Within harmonic transition-state theory on rev-vdW-DF2, the reaction Ti(N(CH3)2)2Cl2* → Ti(CH3NCH2)(N(CH3)2)Cl2* + H* on Al-terminated Al3Ti(110) precovered with 17.1 H per nm² (1.4 nm² surface supercell) (remark: this method missed its lab check on clean surfaces' barriers; the barrier may be far too high, as the path may not begin at the reactant's lowest pose; the layer rearranges into a higher form than its reference, and a lower one may exist; the search may have missed a lower arrangement of the layer; the barrier may be too low, as DFT didn't follow the whole path; may be too fast, as any rise to the separated fragments isn't counted) is found to have a log₁₀ of the reaction probability per gas-surface collision at 300 °C, without blocking by the layer of -6.3. SiHCl3* dissociation to SiHCl2* + Cl* on the (110) face of Si-terminated Mo3Si carrying 3.7 N(CH3)2 per nm² (1.35 nm² surface supercell) was studied in harmonic transition-state theory on RPBE//rev-vdW-DF2 (remark: the barrier may be too high, as the path starts above the reactants' lowest state; the search may have missed a lower arrangement of the layer; a lower path may have been missed; DFT didn't follow the whole path), where its log₁₀ of the reaction probability per gas-surface collision at 300 °C, without blocking by the layer equals -26.1. the dissociation step *SiH(CH3)3 → *SiH(CH3)2 + *CH3 on F/Ru(0001) with 11.8 F atoms per nm² already on the surface (1.02 nm² surface supercell) was studied in harmonic transition-state theory on RPBE//rev-vdW-DF2 (remark: only an estimate, as no saddle converged; may be too fast, as any rise to the separated fragments isn't counted), where its log₁₀ of the reaction probability per gas-surface collision at 300 °C, without blocking by the layer equals -33.3. Within harmonic transition-state theory on RPBE//rev-vdW-DF2, the reaction CH3OH* → CH2OH* + H* on Mo(321) precovered with 1.2 C6H6 per nm² (1.67 nm² cell) (remark: any barrier to entering the layer is left out) is found to have a log₁₀ of the reaction probability per gas-surface collision at 300 °C, without blocking by the layer of -7.3. the reaction AlI3* → AlI2* + I* on Al-terminated γ-TiAl(110) precovered with 8.8 CH3 per nm² (1.37 nm² surface supercell) was studied in harmonic transition-state theory on rev-vdW-DF2 (remark: this method missed its lab check on clean surfaces' barriers; the layer has a lower arrangement that the search missed; the barrier may be too high, as the path starts above the reactants' lowest state; the saddle has no imaginary mode on a rigid slab; the surface itself rearranges; the search may have missed a lower arrangement of the layer; may include a further rebuilding of the surface; the layer is metastable; may be too fast, as any rise to the separated fragments isn't counted), where its log₁₀ of the reaction probability per gas-surface collision at 300 °C, without blocking by the layer equals -3.4. the reaction SiH3Cl* → SiH2Cl* + H* on Si-terminated MnP-type RhSi(011) (axes b < a < c) precovered with 4.4 PF3 per nm² (1.58 nm² surface supercell) was studied in harmonic transition-state theory on r2SCAN+rVV10//rev-vdW-DF2 (remark: the same calculation in rev-vdW-DF2 missed its lab check on clean surfaces' barriers; any barrier to entering the layer is left out), where its log₁₀ of the reaction probability per gas-surface collision at 300 °C, without blocking by the layer equals -1.2. the decomposition of SiH2Cl2* to SiHCl2* + H* over silicon-terminated TaSi2(10-12) with preadsorbed tantalum (17.7 atoms/nm²) (1.53 nm² surface supercell) was studied in harmonic transition-state theory on rev-vdW-DF2 (remark: this method missed its lab check on clean surfaces' barriers; the layer has a lower arrangement that the search missed; the barrier may be far too high, as the path may not begin at the reactant's lowest pose; the saddle is mainly another motion than the bond's breaking; further bonds break past the saddle), where its log10 of the reactive sticking coefficient at 300 °C equals 0.0. Within harmonic transition-state theory on r2SCAN+rVV10//rev-vdW-DF2, the elementary step HCHO(ad) → HCO(ad) + H(ad) on acac-modified Ir(111) (ligand density 3.1 nm⁻²) (1.61 nm² cell, acac: acetylacetonate) (remark: the same calculation in rev-vdW-DF2 missed its lab check on clean surfaces' barriers; the layer has a lower arrangement that the search missed; the layer rearranges into a higher form than its reference, and a lower one may exist; the search may have missed a lower arrangement of the layer; any barrier to entering the layer is left out; the saddle is mainly another motion than the bond's breaking) is found to have a log₁₀ of the reaction probability per gas-surface collision at 300 °C, without blocking by the layer of 0.0. Rh(acac)(CO)2* → Rh(acac)(CO)* + CO* on Rh(111) (Zn precoverage 15.9 nm⁻²) (1.57 nm² cell, acac: acetylacetonate) was studied in harmonic transition-state theory on RPBE//rev-vdW-DF2 (remark: may be too fast, as any rise to the separated fragments isn't counted), where its log10 of the reactive sticking coefficient at 300 °C equals -16.9. SiH3N(CH3)2* dissociation into SiH2N(CH3)2* and H* on the Si-terminated (112) surface of tetragonal MoSi2 with 14.5 preadsorbed F atoms per nm² (1.24 nm² surface supercell) was studied in harmonic transition-state theory on RPBE//rev-vdW-DF2 (remark: the layer has a lower arrangement that the search missed; the barrier may be too high, as the path starts above the reactants' lowest state; the surface itself rearranges; the layer rearranges into a higher form than its reference, and a lower one may exist; may include a further rebuilding of the surface; may be too fast, as any rise to the separated fragments isn't counted), where its log₁₀ of the reaction probability per gas-surface collision at 300 °C, without blocking by the layer equals -20.6. Within harmonic transition-state theory on optB88-vdW//rev-vdW-DF2, the reaction Cu(hfac)(cod)* → Cu(cyclo[CCH2CH2CHCHCH2CH2CH])(hfac)* + H* on Al-terminated θ-CuAl2(001) (cod: 1,5-cyclooctadiene, hfac: hexafluoroacetylacetonate) (remark: the same calculation in rev-vdW-DF2 missed its lab check on barriers; a lower path, on which other bonds change too, may exist; it probably has a faster way to split) is found to have a log10 of the reactive sticking coefficient at 300 °C of 0.0. Within harmonic transition-state theory on rev-vdW-DF2, the reaction SiH2Cl2* → SiHCl2* + H* on Si-terminated tetragonal WSi2(112) precovered with 9.6 CO per nm² (1.24 nm² cell) (remark: this method missed its lab check on clean surfaces' barriers; the layer has a lower arrangement that the search missed; the surface itself rearranges; counts from the reactant's rearranged layer; the top may be too high, as its layer is in a higher form than the reactant's; the search may have missed a lower arrangement of the layer; may include a further rebuilding of the surface; the layer is metastable; only an estimate, as no saddle converged) is found to have a log₁₀ of the reaction probability per gas-surface collision at 300 °C, without blocking by the layer of -15.8.